First-principles data

Compound, Space group, Theory, Remark, Result
tetragonal ZnAu2SiS4, I-4, PBEsol+D3(BJ), -, CBM effective mass 0.13 m_e
orthorhombic ordered VGe0.25Sn0.75, Amm2, MACE-MPA-0 (machine-learned potential), without LO-TO splitting, highest phonon wavenumber at q = 0 (without LO–TO splitting) 269 1/cm
ullmannite-type IrSbS, -, DFT (PBEsol), without LO-TO splitting, highest phonon wavenumber at q = 0 (without LO–TO splitting) 355 1/cm
rhombohedral ordered In0.8Ga0.2P0.2As0.8, R3m, DFT (PBEsol), -, a-axis length 4.214 Å; unit cell dimension c 51.70 Å; ρ 5.385 g/cm³; average distance from each atom to its closest neighbor 2.547 Å